Q: What does r2SCAN+D3(BJ) give for Sb₂SSeTe [R3m]?
A: The theoretical smallest direct gap is 0.652 eV.

Task: estimate the GGA-PBEsol result for the (112̄0) surface plane of CaMn₂P₂ [P3̄m1] (d_slab = 5.6 Å).
Answer: net spin moment 0.87 Bohr magnetons per atom